First-principles data

crystal & symmetry & system & functional & remark & result \\
\hline
N5 Nb4 & I4/m & (110) surface plane, 4.8-Å-thick slab & LDA & doubtful: it includes the strain energy of another functional's geometry & E_surf 2.71 J m⁻² \\
C3 Ge1 Si3 Sn1 & Amm2 & (010) surface plane, 10.3-Å-thick slab & PET-OMat-S (machine-learned potential) & - & E_surf 1.28 J m⁻² \\
MgC2 (magnesium dicarbide) & P4_2/mnm & Mo dopant on a Mg site, 1 out of 16 & DD-r2SCANH & - & computed gap between the highest occupied and lowest unoccupied levels 2.580 eV; total spin moment ms of the cell 2 μ_B; maximum site-projected spin moment 1.285 μ_B \\
Cr1 Ir2 Zn1 & P4/mmm & - & r2SCAN & doubtful: it includes the strain energy of another functional's geometry & ΔEf -0.17 eV atom⁻¹ \\
Co5 Rh3 Ru4 & P3m1 & Pt dopant on a Co site (site 5 of 5), 6.67% Pt doping & PBEsol & - & electronic DOS in a window of about ±0.4 eV centered on the Fermi energy 1.186 states/eV per atom; near-EF spin polarization -0.21 %; total spin moment ms of the cell 19.84 μ_B; maximum site-projected spin moment 1.731 μ_B \\
β-osmium tetraphosphide & - & (001) surface plane, 18.7-Å-thick slab & LDA & - & EA 5.00 eV \\
La2 O1 & P4/mmm & (110) surface plane, 10.2-Å-thick slab & r2SCAN & - & workfunction 2.47 eV \\
L10 VIr & P4/mmm & As dopant on an Ir site, 1 out of 16 & LDA & doubtful: it includes the strain energy of another functional's geometry & substitutional energy 0.28 eV \\
Ag2 Be1 Sn1 Te4 & I-42m & Pb dopant on an Ag site, 1 out of 8 & r2SCAN+SOC & doubtful: the average over energy may be far from the value at the Fermi level itself, and can even change the other way & electronic DOS in a window of about ±0.4 eV centered on the Fermi energy 0.227 states/eV per atom \\
GaAl4As2Sb3 & I-4m2 & - & r2SCAN-L & - & hole effective mass (harmonic mean over directions) 0.205 m₀ \\
Al2 Au1 Ti3 & P4/mmm & - & MACE-MPA-0 (machine-learned potential) & without LO-TO splitting & highest phonon wavenumber at q = 0 (without LO–TO splitting) 304 1/cm \\
Pd1 Pt2 Sn6 & P-3m1 & (10-10) surface plane, 3.9-Å-thick slab & LDA & doubtful: it includes the strain energy of another functional's geometry & E_surf 1.02 J m⁻² \\